{"compound": "α-cristobalite SiO₂(101) surface with 4.9 single silanol groups/nm²", "system": "reaction Al-O-H* + LaCp3 → Al-O-La(C5H5)2* + CpH (next cycle's ligand exchange; following O-H* + AlMe3 → O-AlMe2* + CH4 and then O-AlMe2* + H2O → O-AlMe(OH)* + CH4 and then O-AlMe(OH)* + H2O → O-Al(OH)2* + CH4; the grafted Al is bonded to one O and one OH of the surface), 1.63 nm² cell", "method": "r2SCAN+rVV10", "remark": "the reference surface relaxed to a lower form; the starting fragment isn't quite the equation's", "TS bond length of the new H-C bond [angstrom]": 1.37, "TS bond length of the new La-O bond [angstrom]": 2.54, "saddle-point distance R(O···H) of the bond broken in the reaction [angstrom]": 1.28, "La-C distance at the transition state (a bond that the reaction breaks, shortest of 5) [Å]": 2.93, "La-C distance at the transition state (a bond that the reaction breaks, longest of 5) [Å]": 3.17, "lower bound on the imaginary frequency of the transition state [cm^-1]": 1020}